Calculated properties

Q: What does PBE0-D3(BJ) on r2SCAN+rVV10 geometries give for the reaction Si-O + HBr → Si-Br + H-O of one molecule with one Si-O bond in Si2N2O in non-crystalline form (for one representative 1.64 Å Si–O bond, attacked Si coordinated by 1 O and 3 N, leaving O by 2 Si, Si–O–Si angle 126°) (remark: a learned potential made the glass; the highest of 2 saddles)?
A: The theoretical E_g (Γ point, TS) is 5.48 eV.

Task: estimate the rev-vdW-DF2 result for an ordered monolayer of the thiol C10H5F17S (R-SH → RS* + ½ H2, R = 1H,1H,2H,2H-perfluorodecyl) on (110) face of bare tungsten (Γ = 2.83 molecules nm⁻², 1/cell) (remark: not checked against measurements).
Answer: ΔE_rxn per molecule (vs uncoated surface + gas, negative if favourable) -3.07 eV, grafting energy per unit area from the vapour onto the ungrafted surface (negative = favourable) -8.7 eV/nm² and WF of the uncoated surface 5.08 eV

Task: estimate the PBE0-D3(BJ) result for gaseous InCl3(PMe3).
Answer: r(In-Cl) between the central atom and the ligand 2.349 Å, r(In-P) between the central atom and the ligand 2.584 Å, q(In) of the central atom, IAO 0.80 e and Bader partial charge on the In centre 1.54 e

Q: What does rev-vdW-DF2//r2SCAN+rVV10 give for the reaction AlH3(NMe3) → AlH2(NMe3)* + H* (AlH3(NMe3) = trihydrido(trimethylamine)aluminium) at a full inhibitor layer of aniline (bound by aniline → C6H6N* + ½ H2; 1.9 per nm²), less one molecule per cell, on bare ruthenium(0001) (1.57 nm² supercell) (remark: not checked against measurements)?
A: The transition-state energy referenced to the reactants at infinite separation is -3.62 eV, the E_a from the adsorbed state is 0.10 eV, the increase in TS energy caused by the inhibitor, relative to the uninhibited surface, each at its best site is 0.37 eV and the ΔE_r for forming the adsorbed products from the non-interacting reactants is -3.69 eV.